compound	space group	system	theory	remark	formation energy per atom [eV/atom]
ordered Sn1.5Ge0.5C	P63mc	-	PET-OMat-S (machine-learned potential)	-	0.7
NiFe	Pm-3m	-	SCAN	doubtful: it includes the strain energy of another functional's geometry	0.0
Sc2AlN3	C2/m	ordered C2/m structure with 44% unlike-atom pairs	PBEsol	-	-1.8
TiSiC2	P3m1	-	optB88-vdW	doubtful: it includes the strain energy of another functional's geometry	-0.2
ordered Sr0.5Ca0.5ZrO3	Cmmm	-	r²SCAN+rVV10	-	-3.6
Pt2CoCu9	P4/mmm	-	PBEsol	-	0.0
GaAlNSb	R3m	-	rev-vdW-DF2	-	-0.2
Sn2NbTiO6	I4mm	-	SevenNet-0 (machine-learned potential)	doubtful: it relaxed to a cell whose proportions differ from the given one's by over 8%	-2.1